Simulation summary

Within r2SCAN+rVV10, the antipolar Pbca phase of HfO2 (-3% biaxial strain relative to the polar phase's (111) plane, lowest-energy orientation for this phase) is found to have an average Bader charge of Hf of 2.72 e and an average Bader charge of O of -1.36 e.